Simulation summary

[transition-state theory on r2SCAN+rVV10] clean tungsten (110) surface, reaction HfCp(OMe)3 → C8H13HfO3* + H* (by C-H scission; HfCp(OMe)3 = (cyclopentadienyl)trimethoxohafnium) at a full inhibitor layer of bis(dimethylamino)dimethylsilane (bound by SiMe2(NMe2)2 → SiC4H12N* + C2H6N*; 1.3 per nm²), less one molecule per cell,, 1.48 nm² cell, gas at 10 Pa (remark: not checked against measurements; with estimated vibrations): Arrhenius activation energy at 250 °C, relative to the adsorbed state = 0.08 eV, log10 of the frequency factor for reaction of the adsorbed molecule in s⁻¹ at 250 °C = 13.1, base-10 logarithm of the unimolecular rate constant from the adsorbed state in s⁻¹ at 250 °C = 12.4, log10 of the backward rate constant (s⁻¹) at 250 °C = 2.7, log10 of the reaction probability per surface collision at 250 °C = 0.0
[transition-state theory on optB88-vdW//r2SCAN+rVV10] bare Ru(0001), reaction Ru(EtCp)2 → C14H17Ru* + H* (by C-H scission; Ru(EtCp)2 = bis(ethylcyclopentadienyl)ruthenium) at a full inhibitor layer of thiophene (bound by thiophene → C4H4S*; 2.5 per nm²), less one molecule per cell,, 1.57 nm² cell, gas at 10 Pa (remark: not checked against measurements; an unconfirmed saddle; with estimated vibrations): Arrhenius activation energy at 250 °C, relative to the adsorbed state = 0.65 eV, base-10 logarithm of the unimolecular rate constant from the adsorbed state in s⁻¹ at 250 °C = 6.5, log10 of the backward rate constant (s⁻¹) at 250 °C = 10.0, log10 of the reaction probability per surface collision at 250 °C = -0.5